Within r²SCAN, TlLaMo2O8 (#82) is found to have a heat of formation of -2.43 eV/atom.
MnCo2Ni (Fm-3m) was studied in r²SCAN, where its heat of formation equals 0.02 eV/atom.
Within r2SCAN+rVV10, CsGa6Sb7 (#4) is found to have a heat of formation of -0.26 eV/atom.
Within r²SCAN, ZnIn4Bi2 (#139) is found to have a heat of formation of 0.01 eV/atom.
Within r2SCAN+rVV10, Tl2SiTe4 (#14) is found to have a heat of formation of -0.23 eV/atom.
Within r²SCAN, Ni2V8O15 (#15) is found to have a heat of formation of -2.43 eV/atom.
Li7Si2B18 (#38) was studied in r²SCAN, where its heat of formation equals -0.17 eV/atom.
Within r2SCAN+rVV10, Hf3Bi (#82) is found to have a heat of formation of -0.17 eV/atom.
BaPt3Si (#99) was studied in PBEsol, where its heat of formation equals -0.82 eV/atom.
Within r2SCAN+rVV10, NaZn2Cr2O10H3 (#12) is found to have a heat of formation of -1.70 eV/atom.
GeSiC2 (#115) was studied in r²SCAN, where its heat of formation equals 0.04 eV/atom.
Nb6GaAl (Pm-3) was studied in r²SCAN, where its heat of formation equals -0.23 eV/atom.
Within HSE06, BeSiO3 (#167) is found to have a heat of formation of -2.63 eV/atom.
CsGd2AgS4 (#63) was studied in r2SCAN+rVV10, where its heat of formation equals -1.83 eV/atom.
Ba2HfTiO6 (#123) was studied in r²SCAN, where its heat of formation equals -3.52 eV/atom.
Within r²SCAN, Pb2Re2O9 (#15) is found to have a heat of formation of -1.62 eV/atom.
diaspore (aluminum oxyhydroxide) was studied in r²SCAN, where its heat of formation equals -2.50 eV/atom. In the lab, it shows a formation enthalpy of -2000 kJ/mol for Al2O3(H2O) (diaspore, 298 K).
KYHf3CN4 (R3m) was studied in r²SCAN, where its heat of formation equals -1.51 eV/atom.
KNaCuAsO4 (#82) was studied in r2SCAN+rVV10, where its heat of formation equals -1.55 eV/atom.
LuCo2Si2 (#129) was studied in r²SCAN, where its heat of formation equals -0.67 eV/atom.
Within r²SCAN, Ba3AgBi4O12 (Im-3) is found to have a heat of formation of -1.63 eV/atom.
Cu2TiTe4 (#121) was studied in r2SCAN+rVV10, where its heat of formation equals -0.27 eV/atom.
Within r²SCAN, Sc3Mg7N2 (#166) is found to have a heat of formation of -0.73 eV/atom.
Zn3TiGe2N6 (Pna21) was studied in HSE06, where its heat of formation equals -0.48 eV/atom.
Within PBEsol, Fr2ZrO3 (#64) is found to have a heat of formation of -2.36 eV/atom.
Within r²SCAN, PtTiO4 (#65) is found to have a heat of formation of -1.96 eV/atom.
Within HSEsol, stannite Ag2ZnSiSe4 (#121) is found to have a heat of formation of -0.46 eV/atom.
Within r2SCAN+rVV10, thiospinel CoRh2S4 (Fd-3m) is found to have a heat of formation of -0.61 eV/atom.
Within r²SCAN, Al2Si3C2 (#74) is found to have a heat of formation of 0.49 eV/atom.
Within r²SCAN, Cu2V6O15 (#2) is found to have a heat of formation of -2.29 eV/atom.
Within r2SCAN+rVV10, Ge3Te5 (#166) is found to have a heat of formation of 0.06 eV/atom.
Within r²SCAN, TaV2O4F2 (#136) is found to have a heat of formation of -2.91 eV/atom.